Calculated properties

When trichloro(cyclopentadienyl)hafnium adsorbed on a full inhibitor layer of butanethiol (bound by BuSH → C4H9S* + ½ H2; 6.1 per nm²), less one molecule per cell, on pristine W(110) (A = 1.48 nm² per cell) is calculated with r²SCAN+rVV10 (remark: not checked against measurements; the reference layer relaxed to a lower form), the molecular E_ads, negative for exothermic adsorption is -0.55 eV.